First-principles data

When C4Si3Sn (P-43m) is calculated with PBEsol, the mean electron mass is 0.59 electron masses.